Calculated properties

Mn2GaGe [I4mm] by MACE-MPA-0 (machine-learned potential) -> c44 71.55 GPa, Hill-averaged Poisson ratio 0.249, polycrystalline longitudinal sound velocity 4.971 km s⁻¹, transverse acoustic velocity vT in polycrystalline form 2.874 km s⁻¹, Debye temperature from elastic constants 397.1 K
NbFePd14 [P4/mmm, tetragonal] by PBEsol -> unit cell dimension a 5.501 Å, cell length c 7.687 Å